Crystal  System  Theory  Remark  Relative enthalpy at 298 K (vs. separated reactants) [kJ/mol]
reactant complex of the gas-phase oxidative addition Rh(C2H4)Cp + CH3CH2I → Rh(C2H4)(C2H5)CpI  2S+1 = 1  PBE0-D3(BJ)//ωB97X-D3(BJ)  not checked against measurements  -99.2
an intermediate of the gas-phase oxidative addition RhCl(PF3) + SiH2Cl2 → RhH(SiHCl2)Cl(PF3)  triplet, with both the old and the new bonds  PW6B95-D3(BJ)//ωB97X-D3(BJ)  not checked against measurements  -56.0
reactant complex of the gas-phase ligand exchange SiH3N(CH3)2 + Zn(C2H5)2 → SiH2(CH2CH3)(N(CH3)2) + ZnH(C2H5)  2S+1 = 1  PW6B95-D3(BJ)//ωB97X-D3(BJ)  not checked against measurements  -25.3
gas-phase Zn(C₂H₅)₂···AlI₃ adduct formed prior to ligand exchange to Zn(C₂H₅)I and Al(C₂H₅)I₂  2S+1 = 1  PBE0-D3(BJ)//ωB97X-D3(BJ)  not checked against measurements  -42.0